We ran PBEsol+SOC on Fe2MnB2 (P4/mbm) and found that its magnetization M is 0.93 μB/atom.
When Mn2CoInN (P4/mmm) is calculated with sX-LDA, the magnetization M is 1.85 μB/atom.
We ran AM05 on MgLa2MoO6 (R-3) and found that its magnetization M is 0.20 μB/atom.
When Hf2MoSe6 (C2/m) is calculated with SOGGA, the magnetization M is 0.16 μB/atom.
When CoAu3In3Sn (Pmm2) (spins alternating (100) planes) is calculated with PBEsol, the magnetization M is 0.00 μB/atom.
When CrPt2Sn (Fm-3m) is calculated with vdW-DF-cx (remark: not the ground state), the magnetization M is 0.91 μB/atom.
We ran r2SCAN on MnFeV3O10 (C2/m) and found that its magnetization M is 0.00 μB/atom.
When LaCrC2 (Amm2) (pressure: 8 GPa) is calculated with PBEsol, the magnetization M is 0.28 μB/atom.
We ran HSE06 on nickel selenite (Pnma) (biaxially strained by -4.5% in the (001) plane, cell otherwise fixed) (remark: not the ground state) and found that its magnetization M is 0.40 μB/atom.
When α-titanium trichloride (in the unit cell of VCl3) is calculated with HSE06, the magnetization M is 0.25 μB/atom.
We ran HSE06 on RhCo2Pt2Al5 (P4/mmm) and found that its magnetization M is 0.25 μB/atom.
We ran HSE06 on Rh4NiFe5 (P3m1) and found that its magnetization M is 1.93 μB/atom.
When Hf2CrMn (Fm-3m) (ε_[111] = -3%, uniaxial) is calculated with HSE06, the magnetization M is 0.72 μB/atom.
We ran rev-vdW-DF2+SOC on HfVBr6 (P-31m) (spins parallel) and found that its magnetization M is 0.37 μB/atom.
When Co6SiSb (P4/mmm) (ε_[001] = -2.25%, uniaxial) is calculated with LDA, the magnetization M is 0.18 μB/atom.
When HfCrRuAl (F-43m) (tetrahedral spin order) is calculated with r2SCAN, the magnetization M is 0.00 μB/atom.
When IrMn (P4/mmm) (+1.2% shear strain between [110] and [001]) is calculated with rVV10, the magnetization M is 0.00 μB/atom.
We ran r2SCAN on Co2Pt2Ni (Imm2) (biaxially strained by -2.25% in the (001) plane, cell otherwise fixed) and found that its magnetization M is 1.04 μB/atom.
When Li2MnCl4 (I-4) is calculated with HSE06, the magnetization M is 0.71 μB/atom.
We ran PBEsol on NbCo4Al3 (I4/mmm) (+2% biaxial strain in the (001) plane) and found that its magnetization M is 0.26 μB/atom.
When AcFeO6Br (P312) is calculated with HSE06, the magnetization M is 0.22 μB/atom.
We ran AM05 on Co3Pt2Ni3 (R-3m) and found that its magnetization M is 1.00 μB/atom.
We ran LDA (VWN) on Fe3Ni (P2/m) (ε = +2% along [100], all other strain components zero) and found that its magnetization M is 2.01 μB/atom.
When Fe6GaSn (P-6m2) is calculated with WC, the magnetization M is 1.66 μB/atom.